Q: What does DFT-r2SCAN give for tetragonal La2Rh4Sn3Sb in P-4m2, No. 115?
A: The absorptive part of the interband relative permittivity at 3 eV is 9.1 and the absorptive part of the interband relative permittivity at 5 eV is 7.4.

Task: estimate the r²SCAN+rVV10 result for tetragonal TlAuS2 in P4/mbm, No. 127.
Answer: absorptive part of the interband relative permittivity at 3 eV 11 and absorptive part of the interband relative permittivity at 5 eV 8.7

Task: estimate the DFT-r2SCAN result for orthorhombic HfNb3B4 in Pmm2, No. 25.
Answer: absorptive part of the interband relative permittivity at 0.5 eV 32, absorptive part of the interband relative permittivity at 0.75 eV 28, absorptive part of the interband relative permittivity at 1 eV 32, absorptive part of the interband relative permittivity at 1.25 eV 32, absorptive part of the interband relative permittivity at 1.5 eV 29 and absorptive part of the interband relative permittivity at 2 eV 19

Q: What does DFT-r2SCAN give for trigonal NiAuSi2 in P-3m1, No. 164?
A: The absorptive part of the interband relative permittivity at 3 eV is 14 and the absorptive part of the interband relative permittivity at 5 eV is 9.0.

Q: What does r²SCAN+rVV10 give for orthorhombic BaPdSnBi in Cmcm, No. 63?
A: The absorptive part of the interband relative permittivity at 3 eV is 8.2 and the absorptive part of the interband relative permittivity at 5 eV is 6.7.

Q: What does DFT-r2SCAN give for Ti4MnRh5 in P4/mmm?
A: The absorptive part of the interband relative permittivity at 0.5 eV is 62, the absorptive part of the interband relative permittivity at 0.75 eV is 34, the absorptive part of the interband relative permittivity at 1 eV is 26, the absorptive part of the interband relative permittivity at 1.25 eV is 23, the absorptive part of the interband relative permittivity at 1.5 eV is 20 and the absorptive part of the interband relative permittivity at 2 eV is 17.

Q: What does r²SCAN+rVV10 give for hexagonal InTaS2 in P63/mmc, No. 194?
A: The absorptive part of the interband relative permittivity at 0.5 eV is 30, the absorptive part of the interband relative permittivity at 0.75 eV is 22, the absorptive part of the interband relative permittivity at 1 eV is 19, the absorptive part of the interband relative permittivity at 1.25 eV is 16, the absorptive part of the interband relative permittivity at 1.5 eV is 11 and the absorptive part of the interband relative permittivity at 2 eV is 7.2.

Task: estimate the DFT-r2SCAN result for Ag2Au4Zn in Cmmm.
Answer: absorptive part of the interband relative permittivity at 0.5 eV 69, absorptive part of the interband relative permittivity at 0.75 eV 44, absorptive part of the interband relative permittivity at 1 eV 26, absorptive part of the interband relative permittivity at 1.25 eV 16, absorptive part of the interband relative permittivity at 1.5 eV 13 and absorptive part of the interband relative permittivity at 2 eV 3.9

Q: What does DFT-r2SCAN give for tetragonal SrLaSn2 in P4/mmm, No. 123?
A: The absorptive part of the interband relative permittivity at 0.5 eV is 18, the absorptive part of the interband relative permittivity at 0.75 eV is 12, the absorptive part of the interband relative permittivity at 1 eV is 18, the absorptive part of the interband relative permittivity at 1.25 eV is 20, the absorptive part of the interband relative permittivity at 1.5 eV is 21 and the absorptive part of the interband relative permittivity at 2 eV is 16.

Q: What does DFT-r2SCAN give for orthorhombic Y4Ni3Cu in Pmm2, No. 25?
A: The absorptive part of the interband relative permittivity at 3 eV is 11 and the absorptive part of the interband relative permittivity at 5 eV is 5.0.

Q: What does DFT-r2SCAN give for NaCuZrTe2S in C2/m?
A: The absorptive part of the interband relative permittivity at 0.5 eV is 2.8, the absorptive part of the interband relative permittivity at 0.75 eV is 2.6, the absorptive part of the interband relative permittivity at 1 eV is 3.7, the absorptive part of the interband relative permittivity at 1.25 eV is 3.7, the absorptive part of the interband relative permittivity at 1.5 eV is 7.6 and the absorptive part of the interband relative permittivity at 2 eV is 11.

Q: What does DFT-r2SCAN give for hexagonal SrZn5 in P6/mmm, No. 191?
A: The absorptive part of the interband relative permittivity at 3 eV is 12 and the absorptive part of the interband relative permittivity at 5 eV is 4.7.